Calculated properties

Calculations on a GeMoRu(11-20) slab (P-6m2, no. 187) (10.5-Å-thick slab) with HSE06 yield a theoretical bandgap energy of 0.0 eV.